Simulation summary

We ran DFT (PBEsol) on the point defect As_Hf in monoclinic HfO₂ (P2₁/c) (charge +1) and found that its d(As–O) for the 4th nearest O atom is 1.91 Å, its As–O stretching force constant for the 4th nearest O atom is 3.6 eV/Å², its d(As–O) for the 5th nearest O atom is 1.94 Å, its As–O stretching force constant for the 5th nearest O atom is 2.6 eV/Å², its d(As–O) for the 6th nearest O atom is 2.04 Å and its As–O stretching force constant for the 6th nearest O atom is -2.4 eV/Å².